Calculated properties

compound & space group & system & method & remark & surface energy [J/m²] \\
\hline
MnSe$_2$O$_5$ & #15 & (001) face, 10.2 Å thick film & MACE-MPA-0 (machine-learned potential) & - & 0.18 \\
CaNbRh2 & P4/mmm & (110) surface, 11.1 Å film & HSE06 & doubtful: it includes the strain energy of another functional's geometry & 1.38 \\
PdAu2Al6 & Immm & (001) surface, 6.3 Å film & optB86b-vdW & doubtful: it includes the strain energy of another functional's geometry & 1.34 \\
Ta$_4$Mo$_5$ & #139 & (110) face, 6.8 Å thick film & r2SCAN & - & 2.95 \\
Pd$_2$Al & #62 & (100) face, 5.4 Å thick film & PET-OMat-S (machine-learned potential) & - & 1.52 \\
BaNiSb & P213 & (001) surface, 10.2 Å film & HSE06 & doubtful: it includes the strain energy of another functional's geometry & 0.59 \\
UCuC$_2$ & #129 & (100) face, 5.2 Å thick film & PBEsol & - & 2.50 \\
SrAuZnSi$_2$ & #119 & (100) face, 4.3 Å thick film & SevenNet-l3i5 (machine-learned potential) & - & 0.62 \\
PtGeTe & Pca21 & (010) surface, 6.3 Å film & r2SCAN+rVV10 & doubtful: it includes the strain energy of another functional's geometry & 0.71 \\
KRhTe2 & R3m & (11-20) surface, 10.2 Å film & LDA & doubtful: it includes the strain energy of another functional's geometry & 0.69 \\
Pd$_3$AsSe & #12 & (001) face, 12.8 Å thick film & HSEsol & doubtful: it includes the strain energy of another functional's geometry & 0.58 \\
Zr$_2$PdAl$_3$ & #194 & (10$\bar{1}$0) face, 9.2 Å thick film & HSEsol+SOC & doubtful: it includes the strain energy of another functional's geometry & 1.89 \\